Simulation summary

| compound | symmetry | functional | result |
|---|---|---|---|
| Ba2SnS3F2 | No. 62 | r²SCAN | mean phonon frequency ⟨ω⟩ for Ba atoms 97 cm⁻¹; mean phonon frequency ⟨ω⟩ for Sn atoms 145 cm⁻¹; mean phonon frequency ⟨ω⟩ for S atoms 219 cm⁻¹; mean phonon frequency ⟨ω⟩ for F atoms 217 cm⁻¹ |
| Ba7Sn(BO3)6 | No. 148 | r²SCAN | mean phonon frequency ⟨ω⟩ for Ba atoms 100 cm⁻¹; mean phonon frequency ⟨ω⟩ for Sn atoms 207 cm⁻¹; mean phonon frequency ⟨ω⟩ for B atoms 880 cm⁻¹; mean phonon frequency ⟨ω⟩ for O atoms 448 cm⁻¹ |
| Na4BiPu3S8 | No. 166 | r²SCAN | mean phonon frequency ⟨ω⟩ for Na atoms 142 cm⁻¹; mean phonon frequency ⟨ω⟩ for Bi atoms 77 cm⁻¹; mean phonon frequency ⟨ω⟩ for Pu atoms 85 cm⁻¹; mean phonon frequency ⟨ω⟩ for S atoms 204 cm⁻¹ |
| Rb2PtTe2 | No. 71 | r²SCAN+rVV10 | mean phonon frequency ⟨ω⟩ for Rb atoms 71 cm⁻¹; mean phonon frequency ⟨ω⟩ for Pt atoms 104 cm⁻¹; mean phonon frequency ⟨ω⟩ for Te atoms 110 cm⁻¹ |
| SrZn2O3 | No. 71 | r²SCAN | mean phonon frequency ⟨ω⟩ for Sr atoms 128 cm⁻¹; mean phonon frequency ⟨ω⟩ for Zn atoms 187 cm⁻¹; mean phonon frequency ⟨ω⟩ for O atoms 366 cm⁻¹ |
| AgAlGeTe4 | I-4 | r²SCAN+rVV10 | mean phonon frequency ⟨ω⟩ for Ag atoms 81 cm⁻¹; mean phonon frequency ⟨ω⟩ for Al atoms 274 cm⁻¹; mean phonon frequency ⟨ω⟩ for Ge atoms 180 cm⁻¹; mean phonon frequency ⟨ω⟩ for Te atoms 104 cm⁻¹ |
| ordered Mg0.25Hg0.5Cd0.25S | No. 121 | r²SCAN+rVV10 | mean phonon frequency ⟨ω⟩ for Mg atoms 259 cm⁻¹; mean phonon frequency ⟨ω⟩ for Hg atoms 56 cm⁻¹; mean phonon frequency ⟨ω⟩ for Cd atoms 97 cm⁻¹; mean phonon frequency ⟨ω⟩ for S atoms 244 cm⁻¹ |
| Ca3UO6 | R-3 | r²SCAN | mean phonon frequency ⟨ω⟩ for Ca atoms 231 cm⁻¹; mean phonon frequency ⟨ω⟩ for U atoms 168 cm⁻¹; mean phonon frequency ⟨ω⟩ for O atoms 380 cm⁻¹ |
| LaCu2 | No. 191 | r²SCAN | mean phonon frequency ⟨ω⟩ for La atoms 86 cm⁻¹; mean phonon frequency ⟨ω⟩ for Cu atoms 126 cm⁻¹ |
| wurtzite MgSe | - | r²SCAN+rVV10 | mean phonon frequency ⟨ω⟩ for Mg atoms 250 cm⁻¹; mean phonon frequency ⟨ω⟩ for Se atoms 135 cm⁻¹ |
| Ba3In2O5Se | No. 123 | r²SCAN | mean phonon frequency ⟨ω⟩ for Ba atoms 94 cm⁻¹; mean phonon frequency ⟨ω⟩ for In atoms 181 cm⁻¹; mean phonon frequency ⟨ω⟩ for O atoms 336 cm⁻¹; mean phonon frequency ⟨ω⟩ for Se atoms 98 cm⁻¹ |
| ZnNiF4 | No. 2 | r²SCAN+U | mean phonon frequency ⟨ω⟩ for Zn atoms 186 cm⁻¹; mean phonon frequency ⟨ω⟩ for Ni atoms 216 cm⁻¹; mean phonon frequency ⟨ω⟩ for F atoms 302 cm⁻¹ |
| HfBe5 | No. 191 | r²SCAN | mean phonon frequency ⟨ω⟩ for Hf atoms 127 cm⁻¹; mean phonon frequency ⟨ω⟩ for Be atoms 517 cm⁻¹ |
| β-SnB4O7 | - | r²SCAN | mean phonon frequency ⟨ω⟩ for Sn atoms 105 cm⁻¹; mean phonon frequency ⟨ω⟩ for B atoms 831 cm⁻¹; mean phonon frequency ⟨ω⟩ for O atoms 595 cm⁻¹ |
| ZnPtTeO6 | No. 102 | r²SCAN | mean phonon frequency ⟨ω⟩ for Zn atoms 195 cm⁻¹; mean phonon frequency ⟨ω⟩ for Pt atoms 203 cm⁻¹; mean phonon frequency ⟨ω⟩ for Te atoms 249 cm⁻¹; mean phonon frequency ⟨ω⟩ for O atoms 477 cm⁻¹ |
| full-Heusler Fe2TiGe | Fm-3m | r²SCAN | mean phonon frequency ⟨ω⟩ for Fe atoms 257 cm⁻¹; mean phonon frequency ⟨ω⟩ for Ti atoms 280 cm⁻¹; mean phonon frequency ⟨ω⟩ for Ge atoms 212 cm⁻¹ |